Formula	Symmetry	System	Functional	on-site force constant along the stiffest axis (all other atoms fixed) [eV/Å²]	on-site IFC (intermediate axis, other atoms fixed) [eV/Å²]	on-site force constant along the softest direction (all other atoms fixed) [eV/Å²]
C-type yttrium(III) oxide	-	Ca–Si complex (Ca$_\text{Y}$–Si$_\text{Y}$), charge +1, C1 symmetry, atom: the defect's Si, with 4 O as neighbours	DFT (r2SCAN)	37.1	34.0	31.6
h-BN	P63/mmc	C on B's site next to C on N's site, at the measured lattice, charge -1, C2v symmetry, atom: the other of the defect's two C, with 1 C and 2 B as neighbours	DFT (r2SCAN)	60.7	59.4	7.43
gallium(III) nitride	-	F–In complex (F$_\text{N}$–In$_\text{Ga}$), charge +2, Cs symmetry, atom: the defect's F, with 3 Ga and 1 In as neighbours	DFT (r2SCAN)	6.19	3.92	3.59
α-aluminium oxide	R$\bar{3}$c	C–Si complex (C$_\text{Al}$–Si$_\text{Al}$), charge +1, C3 symmetry, atom: the defect's C, with 3 O as neighbours	DFT (r2SCAN)	41.9	41.6	14.9